Computed values

V-Re compound V3Re (P4/mmm) by PET-OMat-S (machine-learned potential) -> lowest optical phonon frequency at Γ (imaginary shown as negative) 147.9 cm⁻¹
YRh2NiB (yttrium rhodium nickel boride) (P4/mmm), +1% uniaxial strain along [100] by DFT (PBEsol) -> lowest optical phonon frequency at Γ (imaginary shown as negative) 86.82 cm⁻¹
SnSi3 (Imm2), +1.6% uniaxial strain along [001], other dimensions held by DFT (PBEsol) -> lowest optical phonon frequency at Γ (imaginary shown as negative) 43.33 cm⁻¹
ordered Sn0.5Ge0.5 (P-3m1) by DFT (r2SCAN) -> lowest optical phonon frequency at Γ (imaginary shown as negative) 39.38 cm⁻¹
Cs2GeP2 (Ibam), -3.6% biaxial strain in the (100) plane, other dimensions held by DFT (r2SCAN) -> lowest optical phonon frequency at Γ (imaginary shown as negative) 46.34 cm⁻¹
La2PtMgN (P4/mmm) by DFT (PBEsol) -> lowest optical phonon frequency at Γ (imaginary shown as negative) 27.02 cm⁻¹
ordered ZrSiTe0.5Se0.5 (P4mm), +2% biaxial strain in the (110) plane by PET-OMAD-S (machine-learned potential) -> lowest optical phonon frequency at Γ (imaginary shown as negative) 85.09 cm⁻¹
Ag2AlSbSe4 (I-4) by BEEF-vdW -> lowest optical phonon frequency at Γ (imaginary shown as negative) 17.34 cm⁻¹
Se4Sn2TaTe2 (C2/m), +0.5% biaxial strain in the (001) plane by rVV10 -> lowest optical phonon frequency at Γ (imaginary shown as negative) -74.50 cm⁻¹
Hf-Zr-Co-Ni compound HfZrCoNi (Amm2), +2% biaxial strain in the (001) plane by DFT (r2SCAN) -> lowest optical phonon frequency at Γ (imaginary shown as negative) 111.1 cm⁻¹
Pb4SnTe5 (lead tin telluride) (R-3m), -3% biaxial strain in the (0001) plane by rev-vdW-DF2 -> lowest optical phonon frequency at Γ (imaginary shown as negative) -31.79 cm⁻¹
ordered PbS0.25Se0.75 (P4/mmm) by PET-OMat-S (machine-learned potential) -> lowest optical phonon frequency at Γ (imaginary shown as negative) -42.75 cm⁻¹
K2ZnSe2 (Ibam) by DFT (r2SCAN) -> lowest optical phonon frequency at Γ (imaginary shown as negative) 65.20 cm⁻¹
Zn3Hg3Se5Te (P3m1) by DFT (r2SCAN) -> lowest optical phonon frequency at Γ (imaginary shown as negative) 15.96 cm⁻¹
AlLaSSe (Pm), +1.6% biaxial strain in the (001) plane by DFT (r2SCAN) -> lowest optical phonon frequency at Γ (imaginary shown as negative) 118.3 cm⁻¹
Mn2InB2 (manganese indium boride) (Cmmm) by HISS -> lowest optical phonon frequency at Γ (imaginary shown as negative) 101.8 cm⁻¹